Calculated properties

Formula	Symmetry	System	Theory	Result
C2 Ca1 Cr1	P63/mmc	-	GGA-PBE	density 4.05 g/cm³; energy above competing phases 60 meV/atom; cohesive energy 5.44 eV/atom; states at Fermi level 0.24 per eV per atom
Al1 H3 Li4 O2	P-3m1	-	r2SCAN+D4	density 1.88 g/cm³
Ag1 As3 K2 Se6	P21/c	-	r2SCAN+rVV10	density 4.40 g/cm³; energy above competing phases -11 meV/atom; cohesive energy 3.07 eV/atom
Br4 Cl2 Se1 Tl2	I4/mmm	-	r2SCAN+rVV10	density 5.62 g/cm³; energy above competing phases 2 meV/atom; cohesive energy 2.44 eV/atom
Br4 Ga2 Hg1 Te2	P2/m	-	r2SCAN+rVV10	density 5.09 g/cm³; energy above competing phases 45 meV/atom; cohesive energy 2.60 eV/atom
Ba(ClO2)(IO3)	Cm	no spin	r²SCAN	density 4.05 g/cm³; cohesive energy 3.34 eV/atom
O3 Rb2 Sn2	Pmmn	-	r2SCAN+rVV10	density 4.80 g/cm³; energy above competing phases -54 meV/atom; cohesive energy 4.07 eV/atom
Cs1 Te3 Tl1	Imm2	-	r2SCAN+rVV10	density 6.21 g/cm³; cohesive energy 2.67 eV/atom
Ba1 I1 N3	I4/mmm	-	r²SCAN	density 4.20 g/cm³; energy above competing phases 43 meV/atom; cohesive energy 4.32 eV/atom
Ga1 Li1 S4 Sn1	I-4	-	r2SCAN+rVV10	density 3.40 g/cm³; energy above competing phases 46 meV/atom; cohesive energy 3.78 eV/atom
Si4 Ti1 V1	F222	-	GGA-PBEsol	density 4.47 g/cm³; states at Fermi level 0.32 per eV per atom
La1 N4 Os2 Sr1	P4/mmm	-	r²SCAN	density 9.56 g/cm³; energy above competing phases 6 meV/atom; cohesive energy 5.86 eV/atom; states at Fermi level 0.25 per eV per atom